First-principles data

DFT-PBE predicts that Ta<sub>3</sub>NbC<sub>4</sub> in No. 47 (-0.75% uniaxial deformation along [001]) has an a-axis length of 3.181 Å, a lattice parameter b of 4.466 Å, a length of lattice vector c of 6.294 Å, a D<sub>calc</sub> of 12.70 g cm⁻³, an average nearest-neighbor distance of 2.230 Å and a min. Ta–1NN distance of 2.227 Å.
DFT-PBE gives Ba2HfZrO6 in P4/mmm a formation enthalpy of -3.30 eV atom⁻¹.
DFT (LDA) gives B2 YRh in No. 221 a bulk elastic modulus of 132 GPa.
DFT-PBEsol predicts that Ta<sub>2</sub>ZrC<sub>3</sub> in No. 71 has a volume per atom of 11.5 Å³ per atom.
DFT-r2SCAN predicts that Mg<sub>2</sub>Cd<sub>4</sub>Se<sub>3</sub>Te<sub>3</sub> in No. 156 (-2.4% uniaxial deformation along [11-20]) has a calculated minimum direct band gap of 0.852 eV.
DFT-PBEsol predicts that ZrGeSi<sub>2</sub>O<sub>8</sub> in No. 5 ((100)-plane biaxial strain: -3%) has an elastic strain energy of 3.074 meV per atom and an avg. in-plane stress (+ = tension) of -0.726 GPa.
SevenNet-l3i5 (machine-learned potential) predicts that orthorhombic CoRuPt2Ni4 in Pmmm, orthorhombic has a volume per atom of 12.5 Å³ per atom.
DFT-PBE gives MgCr<sub>2</sub>Se<sub>4</sub> in No. 227 a maximum local spin moment of 2.997 μB.
Stillinger-Weber (force field) predicts that Cd<sub>4</sub>S<sub>3</sub>Se in No. 25 ((001)-plane biaxial strain: +1.6%) (remark: without LO-TO splitting) has a highest optical phonon frequency at Γ of 373 cm^-1.
DFT-PBE predicts that Si<sub>2</sub>GeSn in No. 156 has a volume per atom of 24.9 Å³ per atom.
WC gives K<sub>2</sub>VBiO<sub>6</sub> in No. 123 (under 4 GPa pressure) (remark: doubtful) an electronic density of states near the Fermi level (within about 0.2 eV) of 0.325 states/eV per atom.
mBJ predicts that manganese dioxide in No. 102 has a magnetic moment per atom of 0.00 μ_B/atom.
r2SCAN+rVV10 predicts that cubic perovskite PbMoO3 in Pm-3m (at 6 GPa) has an electronic density of states near the Fermi level (within about 0.2 eV) of 0.383 states/eV per atom.
SevenNet-0 (machine-learned potential) predicts that Fe<sub>5</sub>Ni<sub>3</sub> in No. 21 has a volume per atom of 11.4 Å³ per atom.
r2SCAN+D3(BJ) predicts that ZrTiSe<sub>4</sub> in No. 10 ((100)-plane biaxial strain: +0.75%) has an elastic strain energy of 0.989 meV per atom and an avg. in-plane stress (+ = tension) of 1.028 GPa.
DFT (LDA) predicts that SnGe in I-4m2 (at 2 GPa) has an electronic density of states near the Fermi level (within about 0.2 eV) of 0.407 states/eV per atom and an average band velocity magnitude at E<sub>F</sub> of 13.05 10⁵ m/s.